We ran r²SCAN on a Mn_i⁰ center in Cs2LiMnH6 (#147) (supercell size: 30 atoms) and found that its total spin magnetic moment of the cell is 9 μB and its maximum spin magnetic moment on a single atom is 3.880 μB.
When a V_Ti⁰ center (site 1 of 2) in Ti3ZnO (#63) (30-atom supercell, referenced to the pure elements) is calculated with PET-OMat-S (machine-learned potential), the defect formation energy is 2.1 eV.
When N substituting for C in Zr3C2S (P63/mmc) (1 in 16) is calculated with r²SCAN, the electronic DOS in a window of about ±0.4 eV centered on the Fermi energy is 0.243 states/eV per atom.
When a Nb_Ta⁰ center (site 1 of 2) in ordered Ta0.75Nb0.25W (#47) (32-atom supercell, referenced to the pure elements) is calculated with PET-OMAD-S (machine-learned potential), the defect formation energy is 0.1 eV.
We ran GGA-PBEsol on Pt7Cu2 (#162) and found that its electronic DOS in a window of about ±0.4 eV centered on the Fermi energy is 1.130 states/eV per atom, its isotropic shear modulus μ (Hill approximation) is 87.07 GPa, its VRH Young's modulus is 235.2 GPa, its elastic tensor component C11 is 420.4 GPa, its elastic tensor component C12 is 199.1 GPa and its elastic tensor component C13 is 182.0 GPa.
When HfCuSiAs (#129) is calculated with AM05 (remark: doubtful: it includes the strain energy of another functional's geometry), the heat of formation is -0.6 eV atom⁻¹.
When B2 NiMn is calculated with rMS-RPBEl, the electronic DOS in a window of about ±0.4 eV centered on the Fermi energy is 0.553 states/eV per atom, the degree of spin polarisation around E_F is -39.56 % and the maximum spin magnetic moment on a single atom is 3.767 μB.
We ran r²SCAN on a Rh_Ag center in chalcopyrite AgInS2 (25% Rh doping) and found that its unit-cell edge length a is 5.880 Å, its c is 11.15 Å, its ⟨d⟩ from the doped site to its 4 NNs is 2.427 Å and its relative change in volume per atom is -2.216 %.
We ran GGA-PBEsol on Pt7Ag2(0001) surface (#162) (film thickness 13.8 Å) and found that its electronic DOS in a window of about ±0.2 eV centered on the Fermi energy is 1.252 states/eV per atom.
We ran GGA-PBEsol on Ga substituting for Ge in Sc4Ir7Ge6 (Im-3m) (1 in 12) and found that its electronic DOS in a window of about ±0.4 eV centered on the Fermi energy is 0.425 states/eV per atom.
We ran GGA-PBEsol on CrSi2-type TaGe2(11-20) surface (film thickness 6.6 Å) and found that its electronic DOS in a window of about ±0.2 eV centered on the Fermi energy is 0.501 states/eV per atom.
We ran r²SCAN on a Sn_As center (next to 3 Ga and 1 In) in ordered In0.5Ga1.5NAs (#6) (substitution level 1/8) and found that its energy of substitution is 2.1 eV.
When Ba3Ti2MnO9 (#164) is calculated with GGA-PBEsol (remark: doubtful), the hole effective mass (harmonic mean over directions) is 2.325 m_e.
We ran HSE12s on Fe2Co2Ni (#160) and found that its magnetization M is 2.3 μB/atom.
When a Cl_C center in rhombohedral graphite (C) (substitution level 1/64) is calculated with HSE06 (remark: doubtful: the cell's symmetry or starting geometry may have kept it from a lower structure), the calculated largest E_g near the Fermi energy is 0.323 eV and the calculated gap between the highest occupied and lowest unoccupied levels is 0.000 eV. In the lab, undoped C (diamond, Fd-3m) shows a band gap of 5.3 eV (300 K).
We ran HSE06 on Mg substituting for Fe in Sr2FeO3F (I4mm) (1 in 4) and found that its calculated largest E_g near the Fermi energy is 2.374 eV, its calculated gap between the highest occupied and lowest unoccupied levels is 0.000 eV, its total spin magnetic moment of the cell is 4 μB and its maximum spin magnetic moment on a single atom is 4.047 μB.
We ran HSE06 on HfTa5W6(001) surface (#71) (film thickness 6.8 Å) and found that its calculated electronic band gap is 0.0 eV.
When the (11-20) surface of Ir2PdNi (R-3m) (5.4 Å film) is calculated with SOGGA, the electronic DOS in a window of about ±0.2 eV centered on the Fermi energy is 1.848 states/eV per atom.
We ran PBEsol+D3 on AuGa(100) surface (#62) (film thickness 9.1 Å) (remark: doubtful: it includes the strain energy of another functional's geometry) and found that its surface energy γ is 1.5 J m⁻².
We ran GW (G0W0@r2SCAN) on Ge3Si3N8 (Cc) and found that its calculated largest E_g near the Fermi energy is 5.262 eV and its calculated gap between the highest occupied and lowest unoccupied levels is 5.262 eV.
When In3Al2NP4 (#8) is calculated with HSE06, the calculated largest E_g near the Fermi energy is 1.258 eV and the calculated gap between the highest occupied and lowest unoccupied levels is 1.258 eV.
We ran r²SCAN on HfPd5In4(110) surface (#123) (film thickness 9.4 Å) and found that its surface energy γ is 1.0 J m⁻².
We ran LDA on Li substituting for Ga in Ca3Mg2Ga (C2/m) (1 in 6) and found that its electronic DOS in a window of about ±0.4 eV centered on the Fermi energy is 0.724 states/eV per atom.
When TiMoCo6Al4 (#139) is calculated with BEEF-vdW (remark: doubtful: it includes the strain energy of another functional's geometry), the heat of formation is -0.4 eV atom⁻¹.